First-principles data

Q: What does HSE06 give for the complex formed by lithium substituting for gallium and beryllium substituting for gallium in beta-Ga2O3 (charge -2, spin 1/2, on the Ga site with 4 O at a mean 1.84 Å and the Ga site with 6 O at a mean 2.00 Å, about C1 symmetry, nucleus: Ga with 4 O at 1.82 to 1.88 Å, 1.88 Å from the atom with the most spin)?
A: The ⁶⁹Ga quadrupole coupling constant is 25.4 MHz, the EFG asymmetry (Vxx − Vyy)/Vzz is 0.61, the local spin population from Voronoi analysis is -0.007 electrons, the s-orbital spin population in the atom's PAW sphere is -0.006 electrons, the p-orbital spin population in the atom's PAW sphere is -0.011 electrons and the Nd↑ − Nd↓ in the atom's PAW sphere is 0.005 electrons.

Task: estimate the DD-PBE0 on HSE06 geometries result for Pt on Ga's site in wurtzite GaN (P63mc) (charge -1, spin 1, about C3v symmetry, nucleus: Ga with 4 N at 1.90 to 1.96 Å, 3.03 Å from the atom with the most spin, mean of 3 alike).
Answer: ⁶⁹Ga quadrupole coupling constant -12.1 MHz and local spin population from Voronoi analysis 0.009 electrons